Calculated properties

[DFT-PBEsol] Cr3FeCo4 in I4/mmm, No. 139, +3% biaxial strain in (001), no Poisson relaxation (remark: doubtful): average distance from each atom to its closest neighbor = 2.483 Å, shortest Cr–neighbor distance in the first coordination shell = 2.483 Å, first-shell Cr bond distance (max.) = 2.520 Å
[HISS] LaCoIrAsP in C222: DOS near EF (about ±0.2 eV) = 0.279 states/eV per atom
[rev-vdW-DF2] Pd2GeS6 in C2/m, No. 12: cell volume per atom = 19 A^3/atom
[evGW0@r²SCAN] ordered W0.75Mo0.25O3 in I4mm, No. 107: calculated energy gap = 1.2 eV
[rSCAN] AlBiTe in Cmc21, No. 36 (remark: doubtful: it includes the strain energy of another functional's geometry): E_form = -0.2 eV per atom
[vdW-DF-C09] CoNi2Ge in P4/mmm, No. 123, keeping the CoNi2Sn lattice: net magnetization = 0.3 μB/atom
[SCAN] CsCl-type VRu, uniaxial strain ε = +2.4% along [111]: DOS near EF (about ±0.2 eV) = 1.510 states/eV per atom, mean Fermi speed = 3.238 10⁵ m/s, total energy per atom referenced to zero strain = 4.444 meV/atom, uniaxial normal stress (compression negative) = 6.118 GPa
[HISS] VNiBi in P63/mmc, No. 194 (remark: not the ground state): net magnetization = 1.0 μB/atom
[SevenNet-0 (machine-learned potential)] Nb3MoAl4 in P-1: transverse wave speed cT in a polycrystalline solid = 1.586 km/s, Debye temperature from elastic wave velocities = 210.6 K
[DFT-PBEsol] Nb4Ga3 in P6/mmm, No. 191, uniaxial strain ε = +1% along [1-100]: cell volume per atom = 16 A^3/atom
[rVV10] Hf3Fe4Sn in R-3m, No. 166, keeping the Hf3Fe4Al lattice: calculated energy gap = 0.2 eV
[DFT-PBEsol] AlB3N4 in R3m, No. 160: E_form = -1.1 eV per atom
[r²SCAN+rVV10] CrSiO3 in Pmma, No. 51, keeping the ZnSiO3 lattice: average distance from each atom to its closest neighbor = 1.693 Å, Cr-site bond length averaged over the 4 nearest neighbours = 1.974 Å
[DFT-r2SCAN] TaAs2BiO10 in Fmm2, No. 42, external pressure of 8 GPa: unit-cell parameter a = 7.142 Å, unit-cell parameter b = 7.172 Å, lattice parameter c = 12.29 Å, theoretical density = 7.380 g/cm^3, average distance from each atom to its closest neighbor = 1.817 Å
[DFT-r2SCAN] Y4HfRh5 in P4/mmm, No. 123, +1.5% strain along the [001] axis, no transverse cell relaxation: average distance from each atom to its closest neighbor = 2.899 Å, shortest Hf–neighbor distance in the first coordination shell = 2.802 Å, first-shell Hf bond distance (max.) = 2.802 Å
[SevenNet-l3i5 (machine-learned potential)] RhNi2Cu2Al5 in P4mm, No. 99, (001) biaxial strain, ε = -1%: cell volume per atom = 13 A^3/atom